First-principles data

1. third transition state in the aqueous cleavage of the Si-Si bond of SiF2-Si on an edge of a ten-atom cage cut from silicon and capped with H, as on a (100) face (a cluster model of silicon) by water (helped by NH3), 3 further explicit waters, etchant at 1 mol/L, associative path; at this point: Si-Si breaks: B3LYP-D4/C-PCM Si-Si distance (bond to the leaving group) 3.498 Å, magnitude of the imaginary frequency 49 cm-1
2. oxygen vacancy (V_O) in amorphous indium silicon oxide with In:Si = 5:1, site-averaged, EF at the CBM, relative to ½O2: HISS (remark: a learned potential made the glass; not checked against measurements) formation energy (charge +2) 3.73 eV
3. Sn(NMe2)4 adsorbed on bare bixbyite In2O3(111), coverage 0.56 per nm², intact: HSE06-D3//r2SCAN+rVV10 (remark: not checked against measurements; a bond of the surface opens) adsorption energy (negative if bound) -3.10 eV
4. bare AlN(10-10), surface Al atom (bonded to 3 N, and to C of the adsorbate; level with the adsorbate-free surface's top heavy atom) beside intact adsorbed CF2, coverage 1.08 per nm²: HSE06 ΔSCF on r2SCAN+rVV10 geometries (remark: its lab check passed, but had no case like this; at best metastable, as a reacted form is lower) core-level Al 2p3/2 binding-energy shift (relative to the substrate's own line) 0.03 eV
5. Ga-Zn-O in the amorphous phase (Ga:Zn at. ratio 1:1), Zn atom (bonded to 4 O; to 3 O without the defect; 2.95 Å from the defect) at an O vacancy holding one H (charge +1; as H on metal; the missing O was bonded to 2 Ga and 1 Zn; nearest metals Ga at 1.8 Å, Ga at 2.7 Å, Zn at 3.0 Å, Zn at 3.5 Å and Ga at 3.6 Å): HSE06 on r2SCAN geometries (remark: such values missed their lab check; a learned potential made the glass) quadrupole coupling C_Q of ⁶⁷Zn -29.1 MHz
6. the reaction AlH2(hfac)* → AlH2* + hfac* on Al/Cu-terminated η2-CuAl(001) (axes b < c < a), hfac: hexafluoroacetylacetonate: r2SCAN+rVV10//rev-vdW-DF2 (remark: the same calculation in rev-vdW-DF2 missed its lab check; only an estimate, as no saddle converged) activation barrier from the adsorbed reactant 1.38 eV, energy of the transition state relative to the gas-phase reactant -2.30 eV
7. bare Mo(110), band of the Mo-C stretch of CH3 bonded to Mo and Si (mixed with the skeletal bend at Si bonded to three C and three Mo; one mode per cell) at the reacting site after the step SiHMe3 → SiMe3* + H*, 1.1 nm² cell: rev-vdW-DF2 (remark: not checked against measurements; the product may have lower forms) infrared intensity (per cell, field normal to the surface) 5.8 km/mol
8. the aqueous cleavage of the Si-C bond of Si(OH)3-CH3 (a cluster model of a low-k organosilicate) by acid hydrolysis with H3O⁺, 1 further explicit water, etchant at 1 mol/L, dissociative path: B3LYP-D4/C-PCM (remark: this method missed its lab check; with so few waters the barrier may be far off) Gibbs energy rise at 25 °C (between the two points that set ωB97M-V's barrier) 158.9 kJ/mol